Calculated properties

MACE-MPA-0 (machine-learned potential) gives CdIn2O4 (space group P-42m) a shear modulus (VRH average) of 20.39 GPa, a polycrystalline Young's modulus (Hill) of 54.79 GPa, a C11 of 71.11 GPa, a C12 of 58.26 GPa, a C13 of 48.16 GPa and a C33 of 75.18 GPa.